Computed values

r2SCAN+rVV10 run on Cu2GaTe3 (Cc) finished: average Bader charge of Cu = 0.21 e, average Bader charge of Ga = 0.65 e, average Bader charge of Te = -0.36 e
r²SCAN run on TlZnRhF6 (Imma) finished: average Bader charge of Tl = 0.91 e, average Bader charge of Zn = 1.54 e, average Bader charge of Rh = 1.68 e, average Bader charge of F = -0.69 e